First-principles data

Within PBEsol on r²SCAN geometries, an Pt atom occupying an Mo site in amorphous Mo2C (mean over sites) (remark: not checked against measurements; a learned potential made the glass; some hops differ from the host atom's; sites were chosen for an easy hop of the host's atom) is found to have a binding energy to a neighbouring Mo vacancy (positive if they attract) of 0.46 eV and an activation energy of the vacancy hop relative to Mo's own (barrier difference less binding) of -0.53 eV.